Simulation summary

intermetallic ScW$_2$Al$_4$ [I4/mmm], In at the Al position ($\mathrm{In_{Al}}$), sublattice concentration 1/16 by PBEsol -> near-Fermi-level density of states (DOS, window half-width ≈ 0.4 eV) 0.471 states/eV per atom
palladium platinum antimonide (PdPtSb$_2$) [P$\bar{3}$m1] by HSE06 -> near-Fermi-level density of states (DOS, window half-width ≈ 0.4 eV) 0.389 states/eV per atom
TaW3S2Se6 [P-6m2], Sb substituting for Se (site 1 of 3), 1 in 18 by GFN1-xTB (tight binding) -> near-Fermi-level density of states (DOS, window half-width ≈ 0.4 eV) 0.239 states/eV per atom
platinum telluride (Pt$_2$Te$_3$) [R$\bar{3}$m] by r2SCAN -> near-Fermi-level density of states (DOS, window half-width ≈ 0.4 eV) 0.306 states/eV per atom
intermetallic Co$_3$Pd [I4/mmm] by TM -> near-Fermi-level density of states (DOS, window half-width ≈ 0.4 eV) 0.953 states/eV per atom, spin polarisation in the vicinity of the Fermi level -70.19 %, largest local magnetic moment (spin contribution) 1.876 μB
intermetallic V$_5$Pd [C2/m], Cr at the vanadium position ($\mathrm{Cr_{V}}$) (site 2 of 3), sublattice concentration 1/20 by r2SCAN -> near-Fermi-level density of states (DOS, window half-width ≈ 0.4 eV) 0.970 states/eV per atom
Mg2InN [R-3m], neutral Mg-on-In antisite, 28-atom cell by HISS -> near-Fermi-level density of states (DOS, window half-width ≈ 0.4 eV) 0.195 states/eV per atom
hexagonal NiSe by vdW-DF-cx -> near-Fermi-level density of states (DOS, window half-width ≈ 0.4 eV) 0.735 states/eV per atom
ordered Hf$_{1.5}$Ti$_{1.5}$Si$_2$ [Amm2] by HSEsol -> near-Fermi-level density of states (DOS, window half-width ≈ 0.4 eV) 0.533 states/eV per atom
Ca2Zn3 [P4/mbm], Cd substituting for Ca, 1 in 12 by v2-sregTM -> near-Fermi-level density of states (DOS, window half-width ≈ 0.4 eV) 0.534 states/eV per atom
B6N3P2As [P3m1], neutral N vacancy (site 3 of 3), 48-atom cell by GFN1-xTB (tight binding) -> near-Fermi-level density of states (DOS, window half-width ≈ 0.4 eV) 0.078 states/eV per atom
intermetallic Mg$_3$NbFe$_8$ [Cm], Cu at the Fe position ($\mathrm{Cu_{Fe}}$) (site 3 of 4), sublattice concentration 1/24 by PBEsol -> near-Fermi-level density of states (DOS, window half-width ≈ 0.4 eV) 0.919 states/eV per atom, spin polarisation in the vicinity of the Fermi level -7.61 %, total spin magnetic moment of the cell 34.62 μB, largest local magnetic moment (spin contribution) 1.791 μB
calcium scandium zinc sulfide (Ca$_3$Sc$_3$ZnS$_8$) [R$\bar{3}$m] by PBEsol -> near-Fermi-level density of states (DOS, window half-width ≈ 0.4 eV) 0.209 states/eV per atom
titanium gallium nitride (Ti$_3$Ga$_2$N) [P4$_1$32], P at the N position ($\mathrm{P_{N}}$), sublattice concentration 1/4 by LDA -> near-Fermi-level density of states (DOS, window half-width ≈ 0.4 eV) 0.682 states/eV per atom
intermetallic BaYIn$_2$ [P4/mmm], neutral missing In atom ($\mathrm{v_{In}}$), cell size N$_{atoms}$ = 32 by HISS -> near-Fermi-level density of states (DOS, window half-width ≈ 0.4 eV) 0.514 states/eV per atom
intermetallic Ti$_6$InBi [Amm2], neutral missing Ti atom ($\mathrm{v_{Ti}}$) (site 3 of 4), cell size N$_{atoms}$ = 32 by HSE06 -> near-Fermi-level density of states (DOS, window half-width ≈ 0.4 eV) 0.776 states/eV per atom
Ba4SnP [P4/mmm] by optB88-vdW -> near-Fermi-level density of states (DOS, window half-width ≈ 0.4 eV) 0.564 states/eV per atom
Y$_5$Ge$_3$O [P6$_3$/mcm] by HSE06 -> near-Fermi-level density of states (DOS, window half-width ≈ 0.4 eV) 0.324 states/eV per atom
hafnium zirconium chromium nitride (Hf$_2$ZrCr$_2$N$_5$) [R$\bar{3}$m], neutral missing Cr atom ($\mathrm{v_{Cr}}$), cell size N$_{atoms}$ = 40 by BEEF-vdW (remark: doubtful) -> near-Fermi-level density of states (DOS, window half-width ≈ 0.4 eV) 0.287 states/eV per atom, spin polarisation in the vicinity of the Fermi level -1.18 %, total spin magnetic moment of the cell 12.94 μB, largest local magnetic moment (spin contribution) 2.400 μB
hafnium tungsten silicide (HfWSi) [Pnma], Zn at the Si position ($\mathrm{Zn_{Si}}$), sublattice concentration 1/8 by LDA -> near-Fermi-level density of states (DOS, window half-width ≈ 0.4 eV) 0.331 states/eV per atom
zirconium aluminum oxide (Zr$_6$AlO) [R$\bar{3}$] by BEEF-vdW -> near-Fermi-level density of states (DOS, window half-width ≈ 0.4 eV) 0.950 states/eV per atom
TiHf6Zr2 [Amm2] by r2SCAN+rVV10 -> near-Fermi-level density of states (DOS, window half-width ≈ 0.4 eV) 0.880 states/eV per atom, TiZr$_8$–TiHf$_8$ mixing energy (P6/mmm endmembers as reference) -11.08 meV atom⁻¹
intermetallic Y$_3$Mn$_4$Sn$_4$ [Immm] by PBEsol -> near-Fermi-level density of states (DOS, window half-width ≈ 0.4 eV) 0.942 states/eV per atom, spin polarisation in the vicinity of the Fermi level -41.96 %, G$_{Hill}$ 40.57 GPa, Young's modulus E in the Hill approximation 103.2 GPa, maximum zone-centre vibrational frequency of the computational cell 243.2 cm^-1, largest local magnetic moment (spin contribution) 3.033 μB
intermetallic Ca$_2$Rh$_4$GaSn$_3$ [C222], Pb at the Sn position ($\mathrm{Pb_{Sn}}$) (4-fold site), sublattice concentration 1/9 by rMS-RPBEl -> near-Fermi-level density of states (DOS, window half-width ≈ 0.4 eV) 0.478 states/eV per atom